Compound & Symmetry & Theory & Minimum optical phonon frequency ω_min at the Γ point (imaginary modes negative) [cm^-1] \\
\hline
rhombohedral GeSb2SeTe3 & R3m & DFT-LDA & 44.43 \\